a-InGaZnO (In:Ga:Zn = 1:1:2), Ga atom (neighbours O at 1.81, 1.85 and 1.85 Å; nearest metal Ga at 3.06 Å; 1.88 Å from the defect) with the most spin in its sphere at an O vacancy (charge +1; the missing O was bonded to 2 Ga and 1 Zn; nearest metals Ga at 1.9 Å, Zn at 2.6 Å, Ga at 2.9 Å, Zn at 3.1 Å and Zn at 3.2 Å) by LAK on r2SCAN geometries (remark: not checked against measurements; a learned potential made the glass; the isotropic part lacks core polarization; this form is never the stable one in HSE06) → ⁶⁹Ga isotropic hyperfine coupling constant 2077 MHz, smallest-magnitude ⁶⁹Ga A-tensor principal value 2002 MHz, principal ⁶⁹Ga HFCC (middle in magnitude) 2003 MHz, ⁶⁹Ga hyperfine principal value (largest in magnitude) 2227 MHz
surface reaction SiH2OH_ads → SiH2_ads + OH_ads over Ru(0001) by harmonic transition-state theory on RPBE//rev-vdW-DF2 (remark: the barrier may be far too high, as the path may not begin at the reactant's lowest pose) → base-10 logarithm of the per-site reverse rate constant in s⁻¹ at 300 °C and unit coverages 8.5
SiH2Cl on Si-terminated C54 TiSi2(111) with 17.6 preadsorbed Ti atoms per nm², 1.36 nm² cell by r2SCAN+rVV10//rev-vdW-DF2 (remark: the same calculation in rev-vdW-DF2 missed its lab check on clean surfaces; the program warned about an electronic state; an adsorbed state may be short-lived) → ΔE_form with SiH4, HCl and H2 gases as the energy reference -3.57 eV, change in adsorption energy relative to the clean surface (positive = weaker binding) -2.23 eV
hexagonal MoSi2(10-11) surface reaction NH3(ad) + Cl(ad) → NH2(ad) + HCl(ad) (Si termination) by harmonic transition-state theory on RPBE//rev-vdW-DF2 (remark: the barrier may be too low, as DFT didn't follow the whole path) → log10 of the forward rate constant in s⁻¹ at 200 °C, per site at unit coverages 2.6, log10 of the forward rate constant in s⁻¹ at 300 °C, per site at unit coverages 4.5, log10 of the forward rate constant in s⁻¹ at 400 °C, per site at unit coverages 5.8, base-10 logarithm of the per-site reverse rate constant in s⁻¹ at 300 °C and unit coverages 7.7
H loss from SiHN(C(CH3)(NCH(CH3)2))(CH(CH3)2)* to give SiN(C(CH3)(NCH(CH3)2))(CH(CH3)2)* + H* on CoSi(100) (Co/Si-terminated) by RPBE//rev-vdW-DF2 → E_a from the adsorbed reactant 0.04 eV
breakup of the free negative ion IrO2Cl2⁻ into IrO2Cl and Cl⁻ fragments by ωB97M-V//ωB97X-D3(BJ) (remark: not checked against measurements; unsure, as CCSD(T) disagrees) → E_diss at 0 K 2.02 eV
t-ZrO2:Y (P42/nmc) with 6.25% Y on the cation sublattice and 1.56% charge-compensating V_O on the O sublattice, clamped to the polar phase's (001) plane at -1% biaxial strain, in its own lowest orientation, one quasi-random Zr30Y2O63 cell by PBEsol (remark: not checked against measurements) → calculated VBM–CBM gap (counting any defect levels) 3.99 eV
freestanding Hf0.5Zr0.5O2 membrane with (001) faces and 6 cation layers, derived from the monoclinic P21/c polymorph, Hf and Zr in alternate planes, with 4 H2O taken up on each face per 27 Å² cell by r2SCAN+rVV10 (remark: not checked against measurements; some molecules are loosely bound and turn easily; sensitive to the arrangement of H) → average bond length d_avg in cation layer 1 counted from the side where the vacuum level is higher 2.135 Å, average bond length d_avg in cation layer 2 counted from the side where the vacuum level is higher 2.134 Å, average bond length d_avg in cation layer 3 counted from the side where the vacuum level is higher 2.135 Å, average bond length d_avg in cation layer 4 counted from the side where the vacuum level is higher 2.135 Å, average bond length d_avg in cation layer 5 counted from the side where the vacuum level is higher 2.136 Å, average bond length d_avg in cation layer 6 counted from the side where the vacuum level is higher 2.141 Å
bond scission of adsorbed Al(C2H5)2(CH3) that gives Al(C2H5)2* and CH3* on the Al-terminated (110) surface of Al3Ti by harmonic transition-state theory on r2SCAN+rVV10//rev-vdW-DF2 (remark: the same calculation in rev-vdW-DF2 missed its lab check on barriers) → log10 of the rate constant of the forward reaction in s⁻¹ at 200 °C 12.2, log10 of the rate constant of the forward reaction in s⁻¹ at 300 °C 12.3, log10 of the rate constant of the forward reaction in s⁻¹ at 400 °C 12.3, base-10 logarithm of the per-site reverse rate constant in s⁻¹ at 300 °C and unit coverages 10.9, log10 of the reactive uptake coefficient per gas-surface collision at T = 300 °C 0.0
PhSH adsorbed on amorphous Si2N2O with 1.7 NH2, 3.4 OH and 3.4 NH per nm², coverage 0.85 per nm², intact by r2SCAN+rVV10 (remark: one small patch, and a learned potential made the glass; the surface is metastable, as it has a lower form) → net Bader charge of the adsorbate 0.03 e, vacuum level shift upon adsorption 0.12 eV
W (Im-3m, No. 229), unsupported (111) film with a thickness of 1.83 nm, made, 20 atomic layers, 300 K, current along [10-1] by RPBE on rescaled r2SCAN geometries (remark: not checked against measurements) → ballistic conductance per width G/W at -0.2 eV relative to the Fermi level 11.2 G₀/nm, ballistic conductance per width G/W at -0.1 eV relative to the Fermi level 10.6 G₀/nm, ballistic conductance per width G/W at +0.1 eV relative to the Fermi level 8.05 G₀/nm, ballistic conductance per width G/W at +0.2 eV relative to the Fermi level 7.95 G₀/nm
clean NiSi(010) (Pnma setting, b the shortest axis), N atom (bonded to 2 C and Si) of intact adsorbed SiH2(NMe2)2, coverage 0.89 per nm² by r2SCAN+rVV10 (remark: the thin slab distorts; the surface is metastable, as it has a lower form) → d_N-C 1.45 Å, d_N-Si 1.70 Å, z − z(top heavy atom of the adsorbate-free surface) 3.5 Å